Sb_{Ag} in chalcopyrite silver gallium selenide (1-in-8 replacement) was studied in DD-r²SCANH, where its theoretical E_LUMO − E_HOMO equals 0.646 eV.
A (110)-oriented surface of Ti3Ru2 (space group #123) (thickness t = 4.3 Å) was studied in r²SCAN, where its surface formation energy equals 2.34 J/m^2.
Within r²SCAN, Hg_{Ga} in RuIr6Ga (space group #123) (1-in-4 replacement) is found to have an electronic DOS in a window of about ±0.4 eV centered on the Fermi energy of 0.703 states/eV per atom.
Within r²SCAN, a (100)-oriented surface of Cs2RuO2Cl4 (space group #139) (thickness t = 10.9 Å) is found to have a CBM depth below vacuum of 5.27 eV.
Within MACE-MPA-0 (machine-learned potential), Pb_{Te}⁰ (next to 3 Cd, 2 Pb and 1 Sn) in PbCdSnTe3 (space group #1) (36-site supercell, all Δμ = 0 relative to the elemental phases) is found to have a ΔEf of 1.30 eV.
Within vdW-DF-C09, Ag_{Zn} in ScPt6Zn (space group #123) (1-in-4 replacement) is found to have an electronic DOS in a window of about ±0.4 eV centered on the Fermi energy of 0.752 states/eV per atom.
Within MS-B86bl, a neutral Zn interstitial in Mg2Zn2S3Te (space group P3m1) (32-atom cell, from the pure elements) (remark: doubtful: it includes the strain energy of another functional's geometry) is found to have a ΔEf of 2.33 eV.
Within BLYP, Ag_{Si} in nickel disilicide (space group #225) (1-in-16 replacement) (remark: doubtful: it includes the strain energy of another functional's geometry) is found to have a ΔE_sub of 0.53 eV.
Within HSE, the (010) surface of Sc6IrCo5 (space group Cmmm) (13.1 Å film) (remark: doubtful: it includes the strain energy of another functional's geometry) is found to have a surface formation energy of 1.69 J/m^2.
Nb3Mo2CrC5N (space group #8) was studied in PET-OMat-S (machine-learned potential) (remark: not the ground state), where its isotropic shear modulus μ (Hill approximation) equals 146.0 GPa, its isotropic Young's modulus in the Voigt–Reuss–Hill (VRH) scheme equals 369.8 GPa, its maximum phonon frequency at Γ (simulation cell) equals 673.8 cm-1, its Nb3Mo2CrN6–Nb3Mo2CrC6 mixing energy (C2/m endmembers as reference) equals -3.483 meV atom⁻¹, its polycrystalline Poisson's ratio ν (Hill average) equals 0.266 and its polycrystalline longitudinal sound velocity equals 7.755 km s⁻¹.
Within GGA-PBEsol, a (010)-oriented surface of YIrGe (space group #62) (thickness t = 6.4 Å) is found to have an electronic DOS in a window of about ±0.2 eV centered on the Fermi energy of 0.606 states/eV per atom.
A neutral C interstitial in VCrPd6 (space group P4/mmm) (32-atom cell) was studied in MVS, where its electronic DOS in a window of about ±0.4 eV centered on the Fermi energy equals 0.920 states/eV per atom, its spin polarization near the Fermi level equals 56.54 %, its net spin magnetic moment per cell equals 18.3 Bohr magnetons and its largest on-site spin moment equals 3.575 Bohr magnetons.
Within mBEEF, the (001) surface of CoNi4 (space group I4/m) (5.2 Å film) (remark: doubtful: it includes the strain energy of another functional's geometry) is found to have a surface formation energy of 2.15 J/m^2.
Within r²SCAN+rVV10, the (100) surface of Sr2MnTeO6 (space group I4/m) (5.6 Å film) (remark: not the ground state) is found to have a surface formation energy of 0.94 J/m^2.
Within HSE, a (101)-oriented surface of Mg2Rh2Zn (space group #127) (thickness t = 13.2 Å) is found to have a theoretical bandgap of 0.00 eV.
A (110)-oriented surface of rubidium silanide (space group #11) (thickness t = 14.0 Å) was studied in HISS+SOC (remark: doubtful: it includes the strain energy of another functional's geometry), where its surface formation energy equals 0.15 J/m^2.
ZrSe (space group #109) was studied in r²SCAN, where its reflectance (589 nm) equals 48.16 %, its RI at 589 nm equals 3.292, its RI at 193 nm equals 2.412, its extinction coefficient k at 193 nm equals 2.247 and its threshold energy for strong absorption (10 per micrometer) equals 0.796 eV.
Mg_{Au} in A15 V3Au (1-in-8 replacement) was studied in r²SCAN+SOC, where its electronic DOS in a window of about ±0.4 eV centered on the Fermi energy equals 1.252 states/eV per atom.
Au substituting for Ag (next to 8 Ag, 1 Pd and 3 Pt) in PtPd2Ag6 (space group C2/m) (16.7% Au) was studied in WC, where its electronic DOS in a window of about ±0.4 eV centered on the Fermi energy equals 0.360 states/eV per atom.
silver(II) sulfate (space group #82) was studied in GGA-PBEsol, where its electronic DOS in a window of about ±0.4 eV centered on the Fermi energy equals 0.405 states/eV per atom.
A (110)-oriented surface of TiVAl2 (space group #123) (thickness t = 9.6 Å) was studied in DFT-LDA, where its electronic DOS in a window of about ±0.2 eV centered on the Fermi energy equals 0.829 states/eV per atom.
Within PET-MAD-S 1.6 (machine-learned potential), P_{Ga}⁰ (site 2 of 3) in InGa5P4As2 (space group #21) (24-site supercell, all Δμ = 0 relative to the elemental phases) is found to have a ΔEf of 2.56 eV.
CsTlI4 (space group P21/c) was studied in r²SCAN, where its E_f equals -1.04 eV per atom.
Within ωB97X, Nb_{W} in K2WO3S (space group #2) (1-in-4 replacement) is found to have a theoretical E_LUMO − E_HOMO of 7.550 eV, a net spin magnetic moment per cell of 1 Bohr magnetons and a largest on-site spin moment of 0.392 Bohr magnetons.
Within PET-OMat-S (machine-learned potential), Ag4AlIn3Se8 (space group #5) is found to have an isotropic shear modulus μ (Hill approximation) of 14.55 GPa, an isotropic Young's modulus in the Voigt–Reuss–Hill (VRH) scheme of 39.44 GPa, a maximum phonon frequency at Γ (simulation cell) of 322.7 cm-1, an AgInSe2–AgAlSe2 mixing energy (I-42d endmembers as reference) of 3.681 meV atom⁻¹, a polycrystalline Poisson's ratio ν (Hill average) of 0.355 and a polycrystalline longitudinal sound velocity of 3.494 km s⁻¹.
Within MACE-MPA-0 (machine-learned potential), S_{O} (6-fold site) in CsNaTiO3 (space group #63) (1-in-18 replacement) is found to have a ΔE_sub of 2.88 eV.
A (11-20)-oriented surface of Ti2CuAl4 (space group #160) (thickness t = 7.0 Å) was studied in EAM (force field), where its surface formation energy equals 1.25 J/m^2.
Within r²SCAN, a (100)-oriented surface of copper(II) tantalate (space group #2) (thickness t = 7.3 Å) (remark: not the ground state) is found to have a net spin moment of 0.11 μB per atom.
hafnium disulfide (space group #227) was studied in PET-MAD-S 1.6 (machine-learned potential), where its atomic volume equals 23.1 Å³ per atom.
Gd2CuS2Te2O14 (space group #2) was studied in HSE, where its theoretical E_LUMO − E_HOMO equals 4.072 eV and its largest on-site spin moment equals 6.936 Bohr magnetons.
Within r²SCAN, a (110)-oriented surface of SnSeTe (space group #12) (thickness t = 7.6 Å) (remark: doubtful: it includes the strain energy of another functional's geometry) is found to have a surface formation energy of 0.27 J/m^2.
Within HISS, a (100)-oriented slab of Na3H2I (slab thickness of about 9 Å, surface indexed in the ordered cell) is found to have a CBM depth below vacuum of 0.96 eV.